First-principles data

According to r2SCAN on r2SCAN+rVV10 geometries, an unsupported 5-cation-layer HfO2 (101) slab cleaved from the tetragonal P42/nmc phase (4 O replaced with 4 NH per face per 45 Å² surface unit cell, indices based on a 3.6 × 3.6 × 5.2 Å unit cell) (remark: not checked against measurements; it may have no barrier to the lower form; only metastable) has a surface formation energy (mean of both faces, relative to the crystal and free NH3 and H2O at 0 K) of 3.0 J/m^2, an energy measured from bulk monoclinic (P21/c) and reservoirs of free NH3 and H2O at 0 K of 971.2 meV per cation and a ΔE per O → NH substitution vs. the bare slab (NH3 in, H2O out, negative if favorable) of 1.141 eV.